Relaxed structures from a DFT study of a Si dangling bond (backed by two O and one Si) near the interface of SiO2 on Si(001) (model 2)

They can include metastable forms and reference structures, such as a clean host or a free molecule. Learned potentials proposed many of the starting structures, and made any amorphous part.

A reaction's end (H8O84SSi167), relaxed in r2SCAN:
260
Lattice="12.1738 0 0 0 12.1738 0 0.0833 -0.0539 29.9199" pbc="T T T"
H 12.125 8.181 0.059
Si 9.07 6.949 0.213
Si 7.025 10.745 0.54
Si 4.106 5.248 0.666
O 7.853 7.934 0.663
Si 0.932 0.405 0.818
O 8.605 5.577 0.936
H 3.522 1.23 1.13
Si 10.06 3.008 1.096
O 3.865 6.799 1.057
Si 11.167 7.755 1.094
O 2.045 11.421 1.142
Si 4.908 1.759 1.226
Si 0.023 4.095 1.22
Si 10.908 11.64 1.261
Si 7.317 8.841 1.941
O 2.988 9.099 1.886
Si 6.147 0.052 2.213
Si 8.736 4.59 2.238
Si 1.135 2.333 2.297
Si 4.738 3.76 2.371
Si 3.542 7.649 2.414
Si 9.923 1.148 2.485
Si 12.057 6.066 2.464
Si 10.995 9.653 2.468
Si 2.514 10.563 2.455
Si 6.74 4.271 3.537
Si 5.59 7.998 3.507
Si 7.931 0.659 3.636
Si 9.033 9.185 3.622
Si 4.355 11.495 3.616
Si 2.958 3.005 3.681
Si 1.799 6.674 3.705
Si 10.277 5.457 3.824
Si 0.639 10.221 3.83
Si 11.65 1.811 3.876
Si 6.132 6.125 4.898
Si 3.682 1.163 4.976
Si 7.312 2.476 4.991
Si 9.642 7.348 5.047
Si 4.941 9.712 5.016
Si 8.495 10.991 5.018
Si 2.395 4.837 5.053
Si 0.053 12.106 5.131
Si 10.977 3.654 5.16
Si 1.226 8.428 5.169
Si 4.295 5.478 6.31
Si 1.9 0.562 6.419
Si 5.491 1.828 6.351
Si 9.117 3.03 6.426
Si 7.86 6.701 6.406
Si 11.505 7.886 6.434
Si 3.107 9.092 6.405
Si 6.708 10.358 6.405
Si 10.339 11.537 6.403
Si 0.622 4.269 6.489
Si 6.101 0.01 7.739
Si 4.889 3.658 7.718
Si 3.685 7.271 7.748
Si 9.744 1.189 7.763
Si 1.258 2.397 7.773
Si 8.507 4.87 7.764
Si 12.147 6.088 7.821
Si 7.284 8.53 7.769
Si 10.944 9.728 7.782
Si 2.49 10.919 7.776
Si 7.925 0.582 9.113
Si 11.593 1.771 9.117
Si 3.077 3.037 9.118
Si 6.697 4.246 9.127
Si 1.839 6.714 9.123
Si 5.471 7.917 9.134
Si 9.114 9.121 9.124
Si 0.629 10.331 9.116
Si 4.3 11.57 9.123
Si 10.323 5.459 9.156
Si 3.679 1.203 10.495
Si 7.295 2.386 10.471
Si 10.949 3.591 10.459
Si 2.452 4.875 10.459
Si 6.112 6.098 10.474
Si 9.732 7.32 10.489
Si 1.235 8.535 10.509
Si 4.88 9.756 10.495
Si 8.532 10.945 10.494
Si 0.033 12.13 10.515
Si 9.126 2.956 11.815
Si 0.606 4.24 11.778
Si 4.29 5.482 11.814
Si 1.876 0.56 11.878
Si 5.492 1.788 11.876
Si 7.918 6.738 11.853
Si 11.551 7.939 11.851
Si 3.056 9.183 11.87
Si 6.704 10.369 11.851
Si 10.37 11.505 11.871
Si 1.257 2.436 13.135
Si 8.515 4.831 13.08
Si 12.128 6.06 13.112
Si 3.714 7.335 13.142
Si 9.719 1.133 13.218
Si 4.909 3.658 13.178
Si 7.358 8.605 13.234
Si 10.982 9.722 13.321
Si 6.044 12.124 13.279
Si 2.454 10.941 13.358
Si 1.819 6.71 14.342
Si 11.61 1.796 14.452
Si 3.084 3.033 14.499
Si 6.756 4.278 14.51
Si 10.28 5.433 14.459
Si 5.529 7.967 14.538
Si 7.88 0.515 14.614
Si 9.144 9.171 14.717
Si 0.607 10.351 14.75
Si 4.29 11.485 14.779
Si 2.54 4.972 15.695
Si 7.418 2.467 15.834
Si 10.987 3.611 15.77
Si 6.37 6.198 15.816
Si 9.419 7.115 15.875
Si 1.177 8.333 15.899
Si 12.154 0.142 16.018
Si 3.67 1.278 15.959
Si 4.89 9.556 16.187
Si 8.492 10.981 16.189
O 7.883 6.652 16.437
Si 0.604 4.503 16.971
Si 4.234 6.01 17.024
Si 11.525 7.316 17.091
Si 5.58 2.002 17.159
Si 9.366 2.632 17.179
Si 10.107 0.283 17.255
Si 1.794 0.91 17.34
Si 3.175 8.181 17.263
O 12.132 5.884 17.623
Si 6.799 9.945 17.656
O 6.111 0.832 18.148
O 5.314 3.305 18.094
H 2.146 11.956 18.239
O 11.438 8.242 18.421
Si 1.446 2.99 18.513
O 9.175 3.461 18.615
Si 4.262 4.378 18.698
O 2.796 8.415 18.849
O 2.88 3.589 19.029
Si 6.004 11.669 19.028
O 8.981 7.732 19.224
H 4.959 9.153 19.198
O 9.843 10.161 19.239
Si 7.42 8.239 19.399
Si 10.452 11.653 19.414
O 6.399 6.95 19.479
Si 10.309 8.642 19.487
O 4.485 11.568 19.602
O 0.481 2.878 19.812
H 5.218 9.159 19.892
O 12.017 11.655 19.883
O 4.857 4.9 20.105
Si 8.919 3.299 20.21
O 6.994 11.836 20.315
O 7.883 2.081 20.418
Si 2.912 8.299 20.464
O 9.604 0.128 20.639
Si 5.405 6.324 20.633
O 2.274 0.07 20.816
O 4.109 7.276 20.9
O 11.029 8.616 20.919
Si 3.604 11.315 20.936
Si 8.104 0.605 21.017
O 10.305 2.934 20.951
O 8.257 4.567 20.976
O 1.478 7.839 21.042
O 3.195 9.764 21.073
Si 11.881 2.737 21.214
H 7.331 10.216 21.175
Si 0.705 12.091 21.197
S 7.316 8.905 21.455
Si 12.196 7.865 21.744
O 0.085 1.28 21.8
O 11.686 6.336 21.819
O 6.264 5.949 21.965
O 4.5 11.681 22.223
O 0.142 3.822 22.312
Si 7.346 4.786 22.317
O 0.652 10.944 22.309
H 7.942 0.529 22.471
O 6.645 3.378 22.749
Si 12.008 5.256 22.964
O 0.065 8.603 23.197
O 8.248 5.235 23.592
Si 12.206 10.181 23.574
O 4.97 1.555 23.714
O 1.15 5.781 23.72
Si 4.576 -0.007 23.756
O 10.705 10.75 23.796
O 10.822 5.259 24.041
Si 6.117 2.616 24.083
O 3.126 11.919 24.433
Si 9.417 4.777 24.624
O 5.692 11.378 24.601
O 9.512 3.161 24.727
O 8.192 10.644 24.756
O 7.307 1.817 24.855
O 0.959 10.462 24.881
O 3.242 5.225 25.009
O 5.627 6.338 24.963
O 6.32 8.869 24.962
Si 9.713 11.088 25.028
O 5.478 3.728 25.054
O 9.656 0.528 25.248
Si 1.658 5.401 25.19
Si 6.715 10.387 25.339
Si 8.815 1.9 25.454
Si 4.749 5.086 25.491
Si 2.378 10.964 25.495
O 0.988 3.971 25.608
Si 6.05 7.591 25.891
O 3.317 9.701 25.878
O 9.201 5.45 26.083
O 1.281 6.617 26.197
O 10.284 10.162 26.224
O 2.922 2.443 26.562
O 7.379 7.244 26.742
O 0.456 1.551 26.814
Si 1.386 2.903 26.768
O 4.848 7.891 26.932
O 2.14 11.735 26.892
O 8.759 2.229 27.033
O 6.664 10.548 26.97
O 4.733 5.138 27.108
H 3.633 2.645 27.18
Si 8.279 6.019 27.285
Si 3.729 8.989 27.283
O 12.012 8.498 27.493
Si 1.087 7.428 27.587
Si 11.116 9.867 27.568
Si 0.893 0.223 27.67
O 7.308 4.805 27.769
O 11.986 11.21 27.841
O 2.419 8.297 27.929
O 5.436 2.908 28.083
O 1.146 3.687 28.145
Si 5.772 4.5 28.153
O 5.496 0.289 28.272
O 4.418 10.045 28.315
Si 5.83 10.863 28.353
O 9.281 0.147 28.5
Si 8.871 1.715 28.544
O 9.159 6.584 28.527
O 0.915 6.275 28.731
O 9.998 9.779 28.764
Si 5.86 1.667 29.05
O 1.263 0.735 29.166
O 7.454 1.809 29.311
Si 1.308 4.784 29.298
O 9.874 2.645 29.406
O 5.488 5.124 29.608
Si 9.389 11.088 29.587
O 2.879 4.721 29.753

A reaction's end (H8O84SSi167), relaxed in r2SCAN:
260
Lattice="12.1738 0 0 0 12.1738 0 0.0833 -0.0539 29.9199" pbc="T T T"
H 12.13 8.181 0.058
Si 9.076 6.955 0.228
O 7.873 7.986 0.617
Si 7.012 10.772 0.56
Si 4.103 5.265 0.674
Si 0.932 0.409 0.811
O 8.558 5.634 1.006
O 3.878 6.822 1.048
Si 10.035 3.024 1.085
Si 11.173 7.759 1.096
O 2.047 11.43 1.141
H 3.526 1.25 1.172
Si 0.008 4.095 1.214
Si 4.909 1.786 1.27
Si 10.905 11.647 1.256
Si 7.323 8.851 1.924
O 2.992 9.111 1.885
Si 6.147 0.07 2.237
Si 1.13 2.339 2.288
Si 8.726 4.599 2.26
Si 4.73 3.79 2.393
Si 3.548 7.66 2.41
Si 9.917 1.16 2.475
Si 12.058 6.066 2.462
Si 10.999 9.661 2.465
Si 2.516 10.574 2.454
Si 5.598 8.003 3.498
Si 7.936 0.668 3.644
Si 6.736 4.277 3.555
Si 9.035 9.188 3.611
Si 4.352 11.503 3.621
Si 2.947 3.015 3.682
Si 1.802 6.678 3.696
Si 10.283 5.457 3.829
Si 0.641 10.228 3.825
Si 11.647 1.816 3.867
Si 6.135 6.137 4.9
Si 3.677 1.172 4.973
Si 7.311 2.48 4.999
Si 9.644 7.354 5.04
Si 4.946 9.716 5.01
Si 8.498 10.993 5.012
Si 2.392 4.846 5.052
Si 0.051 12.111 5.122
Si 10.981 3.655 5.158
Si 1.228 8.432 5.16
Si 5.488 1.832 6.348
Si 4.295 5.485 6.304
Si 1.896 0.568 6.411
Si 9.119 3.039 6.423
Si 7.864 6.711 6.402
Si 11.507 7.892 6.424
Si 3.11 9.094 6.395
Si 6.71 10.363 6.399
Si 10.34 11.541 6.396
Si 0.622 4.275 6.485
Si 6.101 0.015 7.732
Si 4.889 3.665 7.709
Si 3.686 7.275 7.74
Si 9.744 1.196 7.752
Si 1.257 2.402 7.764
Si 8.51 4.88 7.757
Si 12.147 6.095 7.81
Si 7.287 8.537 7.763
Si 10.945 9.732 7.773
Si 2.49 10.923 7.762
Si 7.927 0.589 9.101
Si 11.59 1.781 9.105
Si 3.075 3.042 9.104
Si 6.699 4.253 9.113
Si 10.326 5.468 9.147
Si 1.839 6.717 9.112
Si 5.473 7.92 9.123
Si 9.117 9.125 9.117
Si 0.63 10.335 9.102
Si 4.298 11.575 9.11
Si 10.952 3.603 10.448
Si 2.45 4.876 10.444
Si 3.677 1.21 10.478
Si 7.3 2.395 10.454
Si 6.115 6.101 10.461
Si 9.735 7.323 10.482
Si 1.233 8.539 10.493
Si 4.878 9.761 10.478
Si 8.536 10.953 10.478
Si 0.03 12.139 10.494
Si 9.129 2.967 11.8
Si 0.608 4.25 11.772
Si 4.289 5.48 11.793
Si 7.923 6.732 11.842
Si 11.555 7.945 11.842
Si 3.052 9.189 11.848
Si 6.705 10.373 11.826
Si 1.867 0.575 11.854
Si 5.494 1.798 11.851
Si 10.374 11.51 11.854
Si 1.257 2.446 13.126
Si 8.515 4.827 13.085
Si 12.131 6.07 13.11
Si 3.708 7.333 13.108
Si 9.729 1.144 13.191
Si 4.914 3.662 13.16
Si 7.365 8.607 13.2
Si 6.042 12.133 13.242
Si 10.99 9.731 13.307
Si 2.436 10.954 13.32
Si 1.825 6.727 14.335
Si 11.611 1.8 14.443
Si 3.091 3.044 14.482
Si 6.751 4.268 14.515
Si 10.287 5.431 14.457
Si 5.529 7.961 14.481
Si 7.885 0.525 14.564
Si 9.147 9.171 14.687
Si 0.611 10.363 14.742
Si 4.267 11.509 14.718
Si 2.554 4.986 15.674
Si 7.41 2.436 15.83
Si 10.99 3.606 15.773
Si 6.369 6.211 15.791
Si 3.666 1.283 15.937
Si 9.425 7.123 15.86
Si 1.194 8.351 15.901
Si 12.161 0.152 16.016
Si 4.858 9.579 16.07
Si 8.494 10.999 16.122
O 7.884 6.66 16.413
Si 0.628 4.494 16.952
Si 4.236 6.05 17.001
Si 11.543 7.311 17.069
Si 10.103 0.276 17.237
Si 5.569 1.97 17.163
Si 9.358 2.609 17.165
Si 3.213 8.238 17.248
Si 1.805 0.932 17.345
Si 6.748 9.961 17.477
O 12.145 5.875 17.584
O 5.324 3.328 18.02
O 5.995 0.829 18.235
H 2.177 11.972 18.229
O 11.475 8.189 18.433
Si 1.491 3.029 18.527
O 9.128 3.394 18.614
Si 4.311 4.417 18.662
O 2.954 8.567 18.842
O 2.929 3.638 19.034
Si 6.002 11.584 18.995
O 8.959 7.722 19.116
O 9.886 10.13 19.148
Si 7.43 8.36 19.173
Si 10.294 8.604 19.431
Si 10.465 11.623 19.386
O 6.325 7.198 19.507
O 4.519 11.341 19.618
O 0.53 2.962 19.833
O 12.034 11.638 19.848
O 5.002 4.952 20.017
Si 8.904 3.209 20.212
H 7.534 9.279 20.302
O 7.026 11.694 20.261
O 7.894 1.972 20.448
Si 2.908 8.307 20.443
O 9.62 0.031 20.645
Si 5.417 6.402 20.614
O 2.298 -0.011 20.78
O 10.32 2.867 20.908
O 4.004 7.181 20.858
O 1.409 7.903 20.899
O 10.922 8.553 20.91
Si 8.101 0.47 21.002
O 8.248 4.487 20.966
Si 3.628 11.245 20.962
Si 11.896 2.736 21.205
O 3.239 9.698 21.196
Si 0.724 12.066 21.162
Si 12.166 7.857 21.68
H 6.385 10.117 21.742
O 0.143 1.277 21.751
O 11.728 6.308 21.787
O 6.293 5.969 21.925
O 4.506 11.729 22.227
Si 7.324 4.761 22.285
O 0.625 10.944 22.294
O 0.081 3.796 22.355
S 6.018 9.004 22.388
H 7.909 0.371 22.452
O 6.585 3.374 22.721
H 7.289 8.678 22.661
Si 11.996 5.257 22.971
O 12.229 8.589 23.135
Si 12.188 10.159 23.549
O 8.223 5.206 23.568
O 1.142 5.767 23.73
Si 4.565 -0.01 23.783
O 4.944 1.556 23.77
O 10.679 10.709 23.789
O 10.79 5.319 24.032
Si 6.103 2.624 24.078
O 3.102 11.875 24.415
Si 9.396 4.789 24.612
O 9.536 3.176 24.723
O 5.659 11.386 24.674
O 7.322 1.837 24.819
O 8.167 10.675 24.789
O 0.943 10.419 24.861
O 5.499 3.759 25.047
O 3.247 5.235 25.026
O 5.624 6.385 25.015
Si 9.703 11.095 25.024
O 9.673 0.541 25.211
Si 1.659 5.408 25.202
O 6.358 8.89 25.219
Si 8.827 1.909 25.43
Si 6.71 10.439 25.436
Si 4.758 5.103 25.502
Si 2.357 10.928 25.486
O 0.983 3.984 25.63
O 3.293 9.671 25.9
Si 6.018 7.573 26.044
O 9.146 5.456 26.071
O 1.286 6.636 26.198
O 10.27 10.179 26.227
O 2.922 2.441 26.532
O 0.451 1.55 26.814
Si 1.391 2.897 26.77
O 7.314 7.176 26.916
O 2.115 11.72 26.871
O 8.757 2.218 27.012
O 4.771 7.843 27.032
O 4.76 5.135 27.119
O 6.688 10.683 27.054
H 3.63 2.597 27.168
Si 8.274 5.954 27.341
Si 3.683 8.986 27.327
O 11.966 8.485 27.488
Si 1.054 7.432 27.594
Si 11.093 9.868 27.571
Si 0.883 0.216 27.664
O 7.329 4.715 27.818
O 11.977 11.201 27.848
O 2.355 8.331 27.974
O 5.385 2.899 28.106
O 1.178 3.664 28.161
Si 5.772 4.478 28.174
O 4.4 10.046 28.331
O 5.368 0.302 28.352
Si 5.787 10.9 28.41
O 9.295 0.158 28.5
Si 8.851 1.716 28.529
O 9.196 6.504 28.559
O 0.885 6.259 28.718
O 9.975 9.783 28.766
Si 5.819 1.673 29.085
O 1.265 0.727 29.156
O 7.423 1.774 29.277
Si 1.303 4.781 29.3
O 9.826 2.67 29.397
O 5.487 5.121 29.619
Si 9.378 11.098 29.588
O 2.869 4.746 29.77

A reaction's end (H8O84SSi167), relaxed in r2SCAN:
260
Lattice="12.1738 0 0 0 12.1738 0 0.0833 -0.0539 29.9199" pbc="T T T"
H 12.11 8.19 0.062
Si 9.058 6.951 0.209
Si 7.021 10.747 0.551
Si 4.093 5.244 0.658
O 7.839 7.933 0.661
Si 0.919 0.411 0.824
O 8.594 5.575 0.928
H 3.514 1.228 1.112
Si 10.054 3.009 1.101
O 3.842 6.794 1.051
Si 11.152 7.757 1.094
O 2.03 11.422 1.138
Si 4.899 1.757 1.218
Si 0.015 4.096 1.225
Si 10.897 11.644 1.266
Si 7.305 8.837 1.942
O 2.972 9.097 1.879
Si 6.135 0.053 2.216
Si 8.722 4.591 2.232
Si 1.122 2.334 2.305
Si 4.725 3.757 2.364
Si 3.525 7.646 2.408
Si 2.499 10.562 2.449
Si 9.908 1.149 2.489
Si 12.042 6.068 2.465
Si 10.979 9.653 2.469
Si 6.725 4.268 3.532
Si 5.573 7.994 3.501
Si 7.916 0.658 3.639
Si 9.018 9.182 3.622
Si 4.339 11.492 3.613
Si 2.948 3.003 3.68
Si 1.784 6.673 3.703
Si 10.261 5.455 3.821
Si 0.625 10.219 3.826
Si 11.635 1.809 3.881
Si 6.113 6.12 4.893
Si 3.665 1.159 4.975
Si 7.294 2.474 4.991
Si 9.624 7.344 5.045
Si 4.924 9.707 5.011
Si 8.478 10.987 5.017
Si 2.378 4.834 5.051
Si 0.038 12.1 5.13
Si 10.957 3.652 5.16
Si 1.209 8.425 5.167
Si 4.277 5.473 6.309
Si 1.884 0.556 6.419
Si 5.474 1.822 6.351
Si 9.097 3.028 6.426
Si 7.839 6.695 6.401
Si 11.488 7.879 6.43
Si 3.091 9.086 6.401
Si 6.69 10.351 6.402
Si 10.323 11.531 6.4
Si 0.604 4.264 6.487
Si 6.084 0.002 7.737
Si 4.867 3.651 7.717
Si 3.665 7.265 7.746
Si 9.726 1.184 7.758
Si 1.237 2.39 7.772
Si 8.482 4.867 7.764
Si 12.127 6.082 7.818
Si 7.262 8.521 7.764
Si 10.924 9.718 7.777
Si 2.473 10.91 7.773
Si 7.911 0.572 9.107
Si 11.57 1.766 9.117
Si 3.054 3.027 9.117
Si 6.672 4.241 9.127
Si 1.817 6.707 9.121
Si 5.451 7.909 9.133
Si 9.093 9.106 9.117
Si 0.609 10.32 9.109
Si 4.283 11.557 9.12
Si 10.301 5.452 9.152
Si 3.657 1.187 10.488
Si 7.281 2.378 10.46
Si 10.926 3.588 10.459
Si 2.428 4.866 10.455
Si 6.082 6.092 10.479
Si 9.709 7.307 10.488
Si 1.209 8.527 10.507
Si 4.858 9.744 10.498
Si 8.51 10.927 10.483
Si 12.179 12.117 10.505
Si 9.104 2.948 11.816
Si 0.584 4.241 11.779
Si 4.255 5.476 11.819
Si 6.688 10.354 11.848
Si 1.847 0.542 11.864
Si 5.479 1.774 11.856
Si 7.896 6.722 11.853
Si 11.526 7.929 11.853
Si 3.028 9.171 11.871
Si 10.345 11.476 11.861
Si 1.235 2.423 13.11
Si 8.492 4.82 13.092
Si 12.11 6.061 13.124
Si 9.691 1.103 13.195
Si 4.901 3.641 13.155
Si 3.666 7.324 13.156
Si 7.339 8.587 13.232
Si 10.953 9.703 13.331
Si 6.021 12.114 13.264
Si 2.407 10.925 13.354
Si 11.591 1.746 14.409
Si 1.774 6.723 14.394
Si 3.073 3.015 14.457
Si 6.727 4.264 14.517
Si 10.266 5.422 14.464
Si 5.501 7.955 14.52
Si 7.856 0.505 14.603
Si 9.116 9.147 14.733
Si 4.247 11.49 14.745
Si 0.572 10.314 14.774
Si 10.972 3.554 15.71
Si 2.551 4.945 15.657
Si 7.399 2.449 15.839
Si 6.335 6.193 15.816
Si 3.639 1.279 15.935
Si 9.391 7.09 15.905
Si 12.126 0.119 16.005
Si 1.112 8.319 16.007
Si 4.813 9.559 16.123
Si 8.432 10.966 16.183
O 7.85 6.631 16.448
Si 0.637 4.357 16.884
Si 4.198 6.025 17.011
Si 5.542 2.007 17.147
Si 10.068 0.297 17.229
Si 9.364 2.631 17.158
Si 11.484 7.17 17.176
Si 1.79 0.839 17.339
Si 3.172 8.207 17.291
O 12.142 5.72 17.506
Si 6.644 9.958 17.614
O 5.342 3.36 18.031
O 5.949 0.847 18.193
H 2.183 11.855 18.183
Si 1.477 2.917 18.497
O 9.245 3.471 18.597
Si 4.259 4.388 18.661
O 11.38 7.705 18.702
H 8.501 10.464 18.845
O 2.981 8.518 18.899
O 10.566 10.115 18.931
O 2.914 3.538 18.976
Si 5.933 11.667 19.052
Si 10.618 11.685 19.339
O 8.882 8.07 19.384
Si 7.268 8.374 19.416
O 6.318 7.035 19.476
Si 10.398 8.639 19.538
H 8.212 10.594 19.512
O 4.442 11.425 19.632
O 0.549 2.889 19.827
O 12.126 11.976 19.874
O 4.83 4.92 20.075
Si 9.001 3.27 20.191
O 6.898 11.917 20.335
O 8.025 2.007 20.364
Si 2.945 8.33 20.51
Si 5.39 6.323 20.639
O 9.588 12.036 20.565
O 2.358 0.108 20.922
O 10.38 2.9 20.944
Si 8.149 0.525 20.975
O 8.305 4.52 20.958
O 4.117 7.289 20.969
O 1.459 7.889 20.981
O 10.99 8.726 21.032
Si 3.642 11.288 21.023
Si 11.959 2.792 21.235
O 3.202 9.753 21.216
Si 0.778 0.04 21.252
S 6.868 9.104 21.409
H 8.046 9.716 21.608
O 11.678 6.426 21.849
Si 12.212 7.943 21.763
O 0.209 1.392 21.924
O 6.284 5.898 21.927
O 0.176 3.933 22.282
Si 7.377 4.752 22.285
O 0.6 10.998 22.272
O 4.572 11.678 22.273
H 8.061 0.483 22.436
O 6.681 3.341 22.714
Si 12.015 5.336 22.975
O 0.153 8.661 23.219
O 8.26 5.214 23.569
Si 12.217 10.241 23.57
O 4.984 1.579 23.74
O 1.15 5.852 23.745
Si 4.608 0.016 23.796
O 10.696 10.754 23.794
O 10.825 5.293 24.046
Si 6.149 2.628 24.073
O 3.147 11.949 24.45
Si 9.424 4.786 24.619
O 9.547 3.172 24.737
O 5.706 11.421 24.682
O 8.202 10.654 24.77
O 7.337 1.832 24.85
O 5.609 6.375 24.943
O 0.953 10.562 24.877
O 5.53 3.77 25.022
O 3.25 5.21 24.989
O 6.321 8.896 24.971
Si 9.723 11.099 25.039
Si 1.672 5.419 25.196
O 9.677 0.538 25.26
Si 6.732 10.403 25.373
Si 8.84 1.913 25.458
Si 4.761 5.101 25.468
Si 2.382 11.009 25.51
O 0.985 3.991 25.595
Si 6.037 7.611 25.889
O 3.286 9.72 25.89
O 9.185 5.464 26.072
O 1.323 6.621 26.229
O 10.299 10.168 26.227
O 2.914 2.482 26.563
O 7.36 7.247 26.744
O 0.449 1.568 26.813
Si 1.373 2.925 26.762
O 4.833 7.911 26.926
O 2.152 11.773 26.913
O 8.771 2.241 27.036
O 6.701 10.534 27.006
O 4.745 5.148 27.087
H 3.614 2.653 27.203
Si 8.269 6.026 27.281
Si 3.72 9.011 27.291
O 12.021 8.507 27.499
Si 1.099 7.44 27.61
Si 11.125 9.876 27.575
Si 0.889 0.246 27.678
O 7.308 4.807 27.771
O 11.994 11.22 27.845
O 2.422 8.318 27.96
O 5.43 2.914 28.077
O 1.114 3.712 28.135
Si 5.769 4.506 28.143
O 5.516 0.295 28.266
O 4.422 10.065 28.314
Si 5.841 10.869 28.368
O 9.269 0.151 28.501
Si 8.872 1.723 28.547
O 9.15 6.593 28.522
O 0.915 6.291 28.756
O 10.002 9.787 28.766
Si 5.863 1.676 29.045
O 1.245 0.761 29.176
O 7.454 1.832 29.311
Si 1.297 4.79 29.302
O 9.881 2.643 29.41
O 5.474 5.13 29.597
Si 9.384 11.092 29.589
O 2.871 4.707 29.743
